Calculated properties

We ran binary-encounter-Bethe (BEB) theory on G0W0 levels//ωB97X-D3(BJ) on gaseous BOF2 (name: difluorooxoboron) (remark: not checked against measurements) and found that its total electron-impact ionization cross section at 200 eV is 4.61 Å², its total electron-impact ionization cross section at 500 eV is 3.06 Å² and its total electron-impact ionization cross section at 1000 eV is 1.95 Å².